Simulation summary

Formula  Symmetry  Functional  net spin moment [μB/atom]
tetragonal Zr₂WO₇  #140  r²SCAN+rVV10  0.0